compound; symmetry; method; lowest zone-center optical phonon frequency (negative if imaginary) [cm^-1]
Sc5Ag4Zn; P4/mmm, No. 123; PET-OMAD-S (machine-learned potential); 54.06
W2PtPd3; Pmm2, No. 25; PBEsol; 79.62
Zr2Sn; Pnma, No. 62; PBEsol; 69.93
Y2ScGaN4; C2/m; PBEsol; -46.68
PdNiGeSi; Pmn21, No. 31; PBEsol; 100.4
CoPt5Ni6; Immm; EAM (force field); 68.83
BaSc2As2; I4/mmm, No. 139; PET-OMat-S (machine-learned potential); 64.99
YScMn2CSi2; Cm; PBEsol; 166.5
PtAgCu2; I4/mmm; PBEsol; 114.7
YNbSi; P4/nmm; PET-OMat-S (machine-learned potential); 122.5
Ti4In2C; I41/amd, No. 141; PET-OMat-S (machine-learned potential); 73.69
Hf4SnGe; P4/mcc, No. 124; SevenNet-0 (machine-learned potential); 47.53
AuCuSn2; P-3m1, No. 164; PBEsol; 35.34
Mn3Rh2Pt; P-3m1, No. 164; PET-OMat-S (machine-learned potential); 73.92
Nb3Ga2C; P4132, No. 213; PBEsol; 104.7
W2SnS4Se2; Cm, No. 8; PET-MAD-S 1.6+D3(BJ) (machine-learned potential); 66.82
Pb4AsI5; C2/m, No. 12; PET-MAD-S 1.6+D3(BJ) (machine-learned potential); 24.73
Ca6AuAg; I4/mmm, No. 139; PET-OMAD-S (machine-learned potential); 46.62
Hg2ZnSTe2; I-4m2; PET-OMAD-S+D3(BJ) (machine-learned potential); 23.59
PtPd5Ag4; P4/mmm, No. 123; PBEsol; 38.78
silver aluminum telluride; Pmn21, No. 31; SevenNet-0 (machine-learned potential); 26.21
Ag8Sn; I4/mmm, No. 139; PET-OMat-S (machine-learned potential); 71.23
barium diselenite; C2/c, No. 15; SevenNet-l3i5+D3(BJ) (machine-learned potential); 27.60
Fe2Pt3; Fdd2, No. 43; PET-OMat-S (machine-learned potential); 31.29